At the PBEsol level, TiMoSi3C5 in P3m1 shows a volume of 11.3 Å³ per atom.

At the AM05+SOC level, In4LaCd in P4/mmm shows a density of states within about 0.2 eV of the Fermi level of 0.597 states/eV per atom.

At the PET-MAD-S 1.6 (machine-learned potential) level, VTaP2 in Imm2 shows a lowest optical phonon at the zone centre (negative if imaginary) of 169.0 cm⁻¹.

According to r2SCAN, Y3Ir2Zn in P4/mmm (remark: doubtful: the k-mesh, or the interpolation on it, may be too coarse) has a resistivity from phonons at 300 K (in the basal plane) of 13.00 μΩ cm and a resistivity from phonons at 300 K (along c) of 28.19 μΩ cm.

According to PET-OMat-S (machine-learned potential), Sc2CoAg in P4/mmm (remark: doubtful: it relaxed to a cell whose proportions differ from the given one's by over 8%) has a volume of 17.9 Å³ per atom.

According to rVV10, Nb3W3Mo3Mn2Fe in Imm2 has a net magnetic moment of 0.07 μB per atom.

At the GAM level, LiRh2Ga in Fm-3m (at the lattice parameters of LiRh2Al) shows a lowest optical phonon at the zone centre (negative if imaginary) of 190.5 cm⁻¹.

At the HSE06 level, Ni2GaSi in P4/mmm shows a density of states within about 0.2 eV of the Fermi level of 0.175 states/eV per atom and a mean Fermi velocity of 10.52 10⁵ m/s.

At the r2SCAN level, Cu2AuSn2 in P3m1 (3 GPa) shows a volume of 18.0 Å³ per atom.

At the GFN1-xTB (tight binding) level, ordered Ge0.25Si0.75 in P-4m2 (biaxially strained by -0.75% in the (001) plane) (remark: doubtful: the gap is so narrow that the bands may be crossed or inverted) shows a calculated smallest direct gap of 0.408 eV.

According to HISS, ordered Ta1.5Nb0.5W in P4/mmm has a volume of 17.1 Å³ per atom.

According to PBEsol, SrZn2O3 in Immm (biaxially strained by -3% in the (001) plane) has a lattice constant a of 3.202 Å, a lattice constant b of 4.128 Å, a lattice constant c of 10.69 Å, a density of 6.264 g/cm³, a mean distance to the nearest neighbour of 2.113 Å and a shortest distance from Sr to its first shell of neighbours of 2.612 Å.

According to PBEsol, Ta6CN2 in P-31m has a resistivity at 300 K of 25.3 μΩ cm.

According to optB86b-vdW, MnPb2 in I4/mcm (shear strain of +1.5% between the [110] and [001] directions) has a density of states within about 0.2 eV of the Fermi level of 0.702 states/eV per atom and a largest spin moment on one atom of 3.583 μB.

According to PBEsol, Au2In2SeS3 in Cm has a mean electron effective mass of 0.54 electron masses.

At the SevenNet-0 (machine-learned potential) level, CaZnGa2 in Cmcm shows a formation energy of -0.40 eV per atom.